Calculated properties

With DFT (r2SCAN), we obtain for SrZnAl3 in I4mm a shear elastic modulus of 49.8 GPa, a tensile modulus of 118 GPa, a Poisson's ratio (μ) of 0.18, a ρ of 3.70 g/cm^3, a B of 61.4 GPa and an elastic anisotropy (universal index) of 0.12.
Calculations on cubic ScNi4Rh in F-43m, cubic with DFT (r2SCAN) yield a shear elastic modulus of 90.2 GPa, a tensile modulus of 233 GPa, a Poisson's ratio (μ) of 0.29, a ρ of 8.48 g/cm^3, a B of 188 GPa and an elastic anisotropy (universal index) of 0.02.
With DFT (r2SCAN), we obtain for tetragonal SrCaRu2Ge2 in P4mm, tetragonal a shear elastic modulus of 37.9 GPa, a tensile modulus of 93.3 GPa, a Poisson's ratio (μ) of 0.23, a ρ of 5.99 g/cm^3, a B of 50.7 GPa and an elastic anisotropy (universal index) of 1.5.
With DFT (r2SCAN), we obtain for monoclinic CsMoHP2O9 in P2_1/c, monoclinic a shear elastic modulus of 11.6 GPa, a tensile modulus of 29.4 GPa, a Poisson's ratio (μ) of 0.27, a ρ of 3.32 g/cm^3, a B of 16.6 GPa and an elastic anisotropy (universal index) of 5.4.
With DFT (r2SCAN), we obtain for monoclinic SrCa3Rh in Pm, monoclinic a shear elastic modulus of 11.0 GPa, a tensile modulus of 28.2 GPa, a Poisson's ratio (μ) of 0.28, a ρ of 2.94 g/cm^3, a B of 20.9 GPa and an elastic anisotropy (universal index) of 0.35.
With DFT (r2SCAN), we obtain for hexagonal Pd6GeSi2 in P-62m, hexagonal a shear elastic modulus of 42.3 GPa, a tensile modulus of 118 GPa, a Poisson's ratio (μ) of 0.39, a ρ of 9.78 g/cm^3, a B of 178 GPa and an elastic anisotropy (universal index) of 2.9.
With r2SCAN+U, we obtain for rhombohedral ZnNi4O8 in R-3m, rhombohedral a shear elastic modulus of 64.7 GPa, a tensile modulus of 166 GPa, a Poisson's ratio (μ) of 0.28, a ρ of 5.20 g/cm^3, a B of 117 GPa and an elastic anisotropy (universal index) of 2.0.
With r2SCAN+rVV10, we obtain for monoclinic Ta3WSe8 in Cm, monoclinic a shear elastic modulus of 31.4 GPa, a tensile modulus of 77.7 GPa, a Poisson's ratio (μ) of 0.24, a ρ of 8.63 g/cm^3, a B of 37.8 GPa and an elastic anisotropy (universal index) of 4.6. Measurements on W0.25Ta0.75Se2 (alloy, CdCl2 type, R-3m) find a density of 8.79 g/cm³ (powder, X-ray density).